According to r2SCAN+rVV10, CdSnBi2 [I-42d, no. 122] has a calculated density of 7.18 g/cm3, an energy relative to the most stable decomposition products of 82 meV per atom, an E_coh of 2.39 eV per atom and a DOS at the Fermi level of 0.04 per eV per atom.